Computed values

At the HSE06+D3(BJ) level, 1T-NbSe₂ (under an applied pressure of 4 GPa) shows a density of states N(E) averaged over approximately EF ± 0.2 eV of 0.395 states/eV per atom and a mean carrier speed at the Fermi energy of 6.867 10⁵ m/s.